Q: What does DFT-PBE give for Zn2STe [P6_3mc] (P3m1 configuration, 50% heteroatomic pairs)?
A: The energy measured from that of the P3m1 ordering with an unlike-pair fraction of 25% is 4.116 meV atom⁻¹.

Task: estimate the HSE06@PBE result for GaAlN2 [P3m1] (P3m1 order with 50% unlike pairs).
Answer: calculated energy gap 3.99 eV

Q: What does DFT-r2SCAN give for the ruthenium germanide RuGe2 [Cmce] (+2% equibiaxial strain in (001), other strain components zero)?
A: The DOS within ~0.4 eV of EF is 0.581 states/eV per atom, the total energy per atom referenced to zero strain is 12.28 meV atom⁻¹ and the mean biaxial stress (tension positive) is 6.062 GPa.

Task: estimate the PBE+D3(BJ) result for Sn5SbAs6 [Cm] (-0.5% biaxial strain in the (100) plane).
Answer: DOS within ~0.4 eV of EF 0.390 states/eV per atom